DFT results

| formula | symmetry | observed | theory | ε$_s$ |
|---|---|---|---|---|
| Ba$_2$TiO$_4$ | Fmm2, orthorhombic | - | r2SCAN | 44.4 |
| BiTeCl | Pnma | - | r²SCAN+rVV10 | 40.9 |
| famatinite-type In$_{0.25}$Ga$_{0.75}$P | - | - | r2SCAN | 11.9 |
| zircon-type ScVO$_4$ | I4$_1$/amd, tetragonal | - | PBEsol | 17.9 |
| LiInSe$_2$ | R$\bar{3}$m, rhombohedral | LiInSe2 (orthorhombic, Pna21): static permittivity 8.5 | r²SCAN+rVV10 | 25.3 |
| K$_2$Be$_2$TeS$_4$ | C2/m, monoclinic | - | r²SCAN+rVV10 | 14.9 |
| RbAuP | Cmce, orthorhombic | - | r2SCAN | 9.9 |
| Cu2CdGeS4 | Pc | - | r²SCAN+rVV10 | 10.2 |
| ZnBe(SeCN)$_4$ | P2$_1$, monoclinic | - | r2SCAN | 4.0 |
| WOBr3 | C2/m | - | r2SCAN | 19.2 |
| wurtzite GaAs | P6$_3$mc, hexagonal | GaAs (F-43m): static permittivity 12.5 (DC) | HSE06 | 12.4 |
| Ba$_3$Al$_2$N$_4$ | Pnna, orthorhombic | - | r2SCAN | 28.7 |
| Li2PbSiO4 | Pmn21 | - | r2SCAN | 14.8 |
| SrO | P$\bar{6}$m2, hexagonal | SrO (cubic, Fm-3m): static permittivity 13.3 | r2SCAN | 14.8 |
| LiCdPS$_4$ | I$\bar{4}$, tetragonal | - | r2SCAN | 7.8 |
| ordered As$_2$Te$_{1.5}$S$_{1.5}$ | P2$_1$, monoclinic | - | r2SCAN | 11.3 |
| PdTiS$_2$ | P3m1, trigonal | - | r²SCAN+rVV10 | 115.7 |
| MgScAl$_3$SiN$_6$ | P2$_1$, monoclinic | - | r2SCAN | 10.1 |
| CsKCd$_3$O$_4$ | Cm, monoclinic | - | r2SCAN | 11.2 |
| K$_3$ReO$_2$(CN)$_4$ | P$\bar{1}$, triclinic | - | r²SCAN+rVV10 | 4.9 |
| KI$_2$O$_5$F | P2$_1$, monoclinic | - | r²SCAN+rVV10 | 9.3 |
| LiBiCl$_4$ | P$\bar{1}$, triclinic | - | r²SCAN+rVV10 | 23.3 |
| Li$_2$ZrMoO$_6$ | R3, rhombohedral | - | HSE06 | 31.3 |
| chalcopyrite In$_{0.5}$Al$_{0.5}$As | - | - | r²SCAN+rVV10 | 12.3 |
| anti-Ruddlesden-Popper Ca$_4$P$_2$O | - | - | r²SCAN+rVV10 | 23.8 |
| SiO$_2$ | I$\bar{4}$m2, tetragonal | SiO2 (amorphous, fused quartz): static permittivity 3.9 (at 1 MHz) | r²SCAN+rVV10 | 3.6 |
| Cs$_3$Ge$_3$SbCl$_{12}$ | R3m, rhombohedral | - | r²SCAN+rVV10 | 10.7 |
| NaZnScSe3 | Pnma | - | r²SCAN+rVV10 | 17.5 |
| CsZn4P3 | P4/mmm | - | r2SCAN | 22.0 |
| Nd3CuSnS7 | P63 | - | r2SCAN | 15.0 |
| HgTeO$_3$ | P2$_1$, monoclinic | - | r²SCAN+rVV10 | 18.4 |
| La$_3$AlS$_6$ | Pnn2, orthorhombic | - | r2SCAN | 18.0 |